Calculated properties

PBE0-D3(BJ)/SMD//B3LYP-D4 gives the aqueous cleavage of the Si-H bond of SiH(CH3)2-H (a cluster model of hydrogen-rich SiC or SiCO) by water (direct pathway with no adduct intermediate, in pure water, 3 extra water molecules treated explicitly) (remark: this method missed its lab check) a Gibbs energy barrier at 25 °C (largest rise from the reactants or any minimum reached first) of 139.3 kJ/mol and a log10 of the Eyring rate per bond in s⁻¹ (25 °C, in pure water) of -11.6.
DFT-PBEsol gives the band of the bend of OH bonded to Si (mixed with the Si-O stretch of OH bonded to Si; 2 modes per cell) at the reacting site before the step O-SiMe3* + ZnEt2 → O-ZnEt* + SiMe3Et (earlier: SiMe3(NMe2) binds at O-H and loses NMe2 as HNMe2) on alpha-cristobalite SiO2 (101) surface carrying 4.9 × 10¹⁴ single silanols/cm² (supercell cross-section 1.6 nm²) (remark: such values missed their lab check in r2SCAN+rVV10) a harmonic wavenumber (intensity-weighted mean) of 885 cm-1.
r²SCAN+rVV10 predicts that the ligand transfer O* + MoF6 → O-MoF5* + F*, which hands F to a top In atom (originally bonded to 5 O) on adsorbate-free In2O3(111) (bixbyite) (1.78 nm^2 surface supercell) (remark: the ligand ends on another atom) has a zero-point correction to the reaction energy (from the separated reactants to the product) of 0.02 eV.
r²SCAN on r²SCAN+rVV10 geometries predicts that a surface Ta atom (bonded to 10 Ta, and to Mo and Cl of the adsorbate; level with the adsorbate-free surface's top heavy atom) beside reacted MoCl5 (split into Mo (on Ta) and 5 × Cl (on Ta)) on bare Ta(110) (coverage 0.81 per nm²) (remark: other products may be lower) has a Bader charge of Ta (ground state) of 0.32 e and a Bader charge of Ta (with the core hole, counting its charge) of -0.39 e.
harmonic transition-state theory on RPBE//rev-vdW-DF2 predicts that the reaction AlH3(N(CH3)3)* → AlH2(N(CH3)3)* + H* on Al/Sc-terminated Al3Sc(111) precovered with 3.4 N(CH3)2 per nm² (cell cross-section 1.16 nm^2) (remark: the layer rearranges into a higher form than its reference, and a lower one may exist; may be too fast, as any rise to the separated fragments isn't counted) has a log10 of the reaction probability per collision from the gas (300 °C, if the layer doesn't block it) of -15.2.
HSE06 ΔSCF predicts that an Al atom (bonded to 4 O at 1.74 to 1.81 Å; 2.8 Å from the defect's centre; 1.7 Å into the amorphous Al2O3 from the interface) at an O vacancy (charge 0; 0.9 Å into the amorphous Al2O3 from the interface) in a stack of amorphous ZrO2 on amorphous Al2O3 (remark: atoms' shifts narrowly missed their lab check; one small model of the interface; includes a wider rearrangement of the stack; the frozen core made Al's shifts 12% off in test molecules) has a core-level Al 2p binding-energy shift (relative to the same atom without the defect) of 0.09 eV.
r²SCAN+rVV10 gives initially bare 4H-SiC(11-20), after adsorbing 14.9 HF per nm² (1.07 nm² cell) (remark: a rebuilt layer, which a real surface needn't reach) a mean Bader charge (added H bonded to 1 C) of 0.07 e and a mean H-C bond length (added H bonded to 1 C) of 1.092 Å.
r²SCAN+rVV10 gives the reaction Zn-O + HCl → Zn-Cl + H-O of one molecule with one Zn-O bond in a-Zn2SiO4 (one 1.92 Å Zn–O bond picked for a low transition state and a low product, attacked Zn bonded to 4 O, leaving O bonded to 1 Si and 2 Zn at 94° and 153° to the bond) (remark: a learned potential made the glass) a theoretical gap of the cell at Γ (before the molecule comes) of 2.67 eV.
DD-RSH-CAM predicts that Au_In in InAl3P4 (No. 215) (ordered alloy) has a highest stable charge of 1 e and a lowest stable charge of -2 e.
RPBE//rev-vdW-DF2 predicts that Co(CH2CHCH2)(CO)3* dissociation to Co(CH2CHCH)(CO)3* and H* on the Co/Si-terminated CoSi(100) surface with 14.1 preadsorbed Si atoms per nm² (cell cross-section 1.56 nm^2) (remark: the surface itself rearranges; the reactant is unbound in this method, so this means little) has an activation barrier from the adsorbed reactant of 0.74 eV.
PBE0-D3(BJ)//ωB97X-D3(BJ) predicts that the gas-phase dissociative electron attachment e⁻ + CrCp(CO)(NO) → CrCp(CO)⁻ + NO (remark: not checked against measurements; a structure keeps a stray imaginary mode) has a thermochemical threshold energy at 0 K of 1.69 eV.
harmonic transition-state theory on r²SCAN+rVV10//rev-vdW-DF2 gives the reaction NiCp2* → Ni(cyclo[CCHCHCHCH])(Cp)* + H* on Ni/Si-terminated NiSi(111) precovered with 3.9 I per nm² (cell cross-section 1.54 nm^2) (remark: the same calculation in rev-vdW-DF2 missed its lab check on clean surfaces' barriers; any barrier to entering the layer is left out; may be too fast, as any rise to the separated fragments isn't counted) a log10 of the reaction probability per collision from the gas (300 °C, if the layer doesn't block it) of -1.1.
RPBE//rev-vdW-DF2 predicts that the reaction Mo(CH2CHCH2)Cp(CO)2* + O* → MoCp(CO)2* + CH2CH(CH2)O* on Mo(321) precovered with 10.8 O per nm² (cell cross-section 1.67 nm^2) (remark: an adsorbed state may be short-lived; it may split as it lands; the barrier may be far too high, as the path may not begin at the reactant's lowest pose; the surface itself rearranges; the program warned about an electronic state; the layer rearranges into a higher form than its reference, and a lower one may exist; the path's real top is probably higher; only an estimate, as no saddle converged; further bonds break past the saddle) has an activation barrier from the separately adsorbed reactants of 5.39 eV.
B3LYP-D4/C-PCM with 12 explicit outer waters gives the aqueous [Sn(C3H4N2)2(H2O)3]²⁺ ion (roughly square pyramidal, singlet, ligand bound by 2 ring N, protonated at ring N ×2; ligand, in any protonation state: pyrazole) (remark: a structure keeps a stray imaginary mode) a mean bond length from Sn to the ligand's ring N of 2.369 Å, a mean bond length from Sn to water of 2.593 Å, a number of hydrogen bonds donated to the outer waters of 7 and a number of hydrogen bonds accepted from the outer waters of 1.
r²SCAN on r²SCAN+rVV10 geometries gives a free-standing (211) film of 5 cation layers cut from antipolar orthorhombic (Pbca) ZrO2 (indexed on a 10.1 × 5.3 × 5.1 Å cell, at +1.5% biaxial strain, bare) (remark: not checked against measurements; it may have no barrier to the lower form; only metastable) a surface energy (mean of both faces, relative to the equally strained crystal) of 1.31 J/m2, an energy relative to the bulk monoclinic (P21/c) phase without strain of 435.0 meV per cation and a magnitude of the difference between its faces' vacuum levels of 0.00 eV.
HSE06 ΔSCF on r²SCAN+rVV10 geometries predicts that a C atom (in C3H7O; bonded to 3 H and C; one of 2 alike) of reacted AlMe2(OiPr) (split into Al (on N), 2 × CH3 (on Si) and C3H7O (on Si)) on beta-Si3N4 (0001) (clean surface) (adsorbate coverage of 0.67 per nm²) (remark: not checked against measurements; the surface is metastable, as it has a lower form; other products may be lower) has a core-level C 1s binding-energy shift (relative to C bonded to 3 H and C in gaseous AlMe2(OiPr)) of -0.47 eV.
r²SCAN+rVV10 gives one Ti adatom on the Pt(111) surface biaxially compressed by 1.5% (remark: not checked against measurements; the program warned about an electronic state) a hopping diffusion barrier in the easiest direction of 0.221 eV.
HISS gives an O vacancy plus Cl close to the interface between Al2O3 and the cation-terminated (001) face of In0.5Ga0.5As (0.1 Å deep in In0.5Ga0.5As, from interface 1 at its cation-terminated top (001) face bordering Al2O3) (remark: one site in one model; includes a wider rearrangement of the stack; not checked against measurements) a passivation reaction energy (negative if exothermic) exchanging atoms with Cl2 molecules (Fermi level at mid-gap of In0.5Ga0.5As) of -1.53 eV and a passivation reaction energy (negative if exothermic) from HCl, releasing 1/2 H2 (Fermi level at mid-gap of In0.5Ga0.5As) of -0.51 eV.
HISS + one-dimensional multiphonon theory with HSE06 coupling predicts that Ir_Zn in wurtzite ZnO (net spin moment: 1 μB for charge +2, 2 μB for charge +1) (remark: the carrier changes its orbital on the way; such values missed their lab check badly, and real capture can be far faster) has a direct multiphonon capture cross-section at 300 K (electron capture at charge +2) of 4.1e-14 cm².
harmonic transition-state theory on rev-vdW-DF2 predicts that the reaction Al(CH3CH(CH2)CH3)2(EtCp)* → Al(CH3CH(CH2)CH3)(EtCp)* + CH3CH(CH2)CH3* on Al-terminated NiAl(100) (remark: this method missed its lab check on barriers; a bond is so stretched that an adsorbate may be little more than its pieces; an adsorbate's ring lies on the surface, and has nearly left its metal; no saddle was found on the path) has a log10 of the forward rate constant in s⁻¹ (200 °C) of 12.7, a log10 of the forward rate constant in s⁻¹ (300 °C) of 12.9 and a log10 of the forward rate constant in s⁻¹ (400 °C) of 13.0.
rev-vdW-DF2//r²SCAN+rVV10 gives the reaction SnH4* → Sn vacancy + SnH4(g) at a top Sn atom (originally bonded to 6 F) on (001)-oriented SnF4 surface (1.65 nm^2 surface supercell) (remark: not checked against measurements; a state may be metastable) a desorption energy of the etch product of 2.32 eV.
r²SCAN+rVV10 predicts that C on S's site in Ge4SeS3 (P-1) (an ordered alloy, on the 2i site with 3 Ge neighbours at a mean 2.43 Å) has a Bader charge of the C atom (defect charge 0) of -1.29 e, a Bader charge of the C atom (defect charge -1) of -1.46 e and a Bader charge of the C atom (defect charge -2) of -1.52 e.
DD-PBE0 on HSE06 geometries gives Mo_Ga in wurtzite GaN (charge +2, spin 1/2, about Cs symmetry, nucleus: Ga with 4 N at 1.93 to 2.03 Å, 3.26 Å from the atom with the most spin, mean of 2 alike) (remark: the isotropic part lacks core polarization) an isotropic ⁶⁹Ga hyperfine coupling a of 56.9 MHz and an axial ⁶⁹Ga hyperfine coupling b (A∥ = a + 2b) of 4.84 MHz.
B3LYP-D4/C-PCM gives the first transition state in the aqueous cleavage of the Ge-Ge bond of Ge(GeH3)(OH)F-GeH3 (a cluster model of germanium) by OH⁻ (3 further explicit waters, etchant at 1 mol/L, associative path; at this point: Ge-O forms and H transfer) a Ge-Ge distance (bond to the leaving group) of 2.442 Å, a magnitude of the imaginary frequency of 619 cm-1, a Ge-O distance (forming bond) of 2.312 Å and an angle between the forming bond and the bond to the leaving group of 87 degrees.
DFT-r2SCAN predicts that a freestanding 1.22-nm-thick (100)-oriented thin film of PtAl (No. 198) (10 atomic layers, Al/Pt termination on both surfaces, each cut 0.92 Å above the next Al/Pt layer, ordered N adlayer on the top surface at 4.2 atoms/nm², T = 300 K, transport along the lower-conductance in-plane <100> direction) (remark: not checked against measurements; the adsorbed layer is unstable against desorbing as molecules) has a ballistic conductance per width of 3.42 G₀/nm, a ballistic conductance per cross-sectional area of 0.217 ×10¹⁵ S/m², a ratio to the bulk's ballistic conductance per area of 1.08, a ratio to the bulk's conductivity (at the same constant relaxation time) of 0.791 and a ratio to the clean film's ballistic conductance (along the same crystal direction) of 0.697.
DFT-HSE06 predicts that Ga_Al near the a-Al2O3/a-InGa3Zn2O8 interface (distance to interface 2 = 0.3 Å, in a-Al2O3, O coordination number 4) (remark: one site in one model; involves a charge at which the stack's own anions bond to each other; this method missed its lab check) has an effective correlation energy U (charge +1) of -0.55 eV.
PBEsol on HSE06 geometries predicts that the H_i-O_As associate in zinc-blende GaAs (charge +1, spin 1/2, about Cs symmetry, nucleus: Ga with 4 As at 2.45 to 2.46 Å, 3.95 Å from the atom with the most spin) (remark: this charge is never the stable one) has a net spin on the atom (in its Voronoi cell) of 0.022 electrons.
DFT-PBEsol predicts that (Sb + Li)-doped rutile TiO2 (16-f.u. cell, Ti sites substituted with 3 Sb and 1 Li) (stress-free C2 structure, lowest-energy arrangement identified) (remark: not checked against measurements; the rutile cell can't hold a distortion that may lower it; its symmetry isn't settled; a negative frequency is imaginary) has a lowest zone-center optical phonon (48-atom cell, no LO-TO splitting) of -15 cm-1 and a highest zone-center optical phonon (48-atom cell, no LO-TO splitting) of 826 cm-1.
optB88-vdW//rev-vdW-DF2 predicts that the surface reaction CHNH2(a) → NH2(a) + CH(a) on (Sc,Si)-terminated ScSi(010) in the c < a < b axis convention (remark: the same calculation in rev-vdW-DF2 missed its lab check) has an activation barrier from the adsorbed reactant of 0.53 eV.
binary-encounter-Bethe (BEB) theory on G0W0 levels//ωB97X-D3(BJ) predicts that gaseous Fe(CO)3(PH3) (name: tricarbonyl(phosphine)iron) (remark: not checked against measurements; a ground state's spin is unsure) has a total electron-impact ionization cross section at 50 eV of 16.5 Å², a total electron-impact ionization cross section at 70 eV of 18.1 Å², a total electron-impact ionization cross section at 100 eV of 18.3 Å², a total electron-impact ionization cross section at 200 eV of 15.6 Å², a total electron-impact ionization cross section at 500 eV of 9.82 Å² and a total electron-impact ionization cross section at 1000 eV of 6.14 Å².
r²SCAN ΔSCF on r²SCAN+rVV10 geometries predicts that a Cl atom (bonded to Si; accepting 2 H bonds from O; one of 2 alike) of intact adsorbed SiH2Cl2 on AlN(0001) with three OH and one H2O per four outermost Al atoms, one on each (adsorbate coverage of 1.00 per nm²) (remark: not checked against measurements; the slab has an unscreened polarization field; the surface is metastable, as it has a lower form; at best metastable, as a reacted form is lower; a bond of the surface opens) has a core-level Cl 2p3/2 binding-energy shift (relative to Cl bonded to Si in gaseous SiH2Cl2) of -3.27 eV, an initial-state part of the Cl 2p3/2 shift (relative to Cl bonded to Si in gaseous SiH2Cl2) of -1.77 eV and a final-state (screening) part of the Cl 2p3/2 shift (relative to Cl bonded to Si in gaseous SiH2Cl2) of -1.50 eV.
transition-state theory on RPBE with PBEsol's prefactor predicts that a single Al adatom on Al(111) with Cr in a quarter of its top layer (remark: not checked against measurements; the added element's arrangement is assumed) has a rate per path of hopping in the easiest direction (25 °C) of 5.1e+09 s⁻¹ and a rate per path of hopping in the easiest direction (100 °C) of 1.4e+10 s⁻¹.